{"compound": "FrPbBi", "space_group": "Imm2, #44", "method": "PBEsol", "atomic volume [Å^3/atom]": 41.0}
{"compound": "Al2PBi", "space_group": "I-42d, #122", "method": "WC", "atomic volume [Å^3/atom]": 25.8}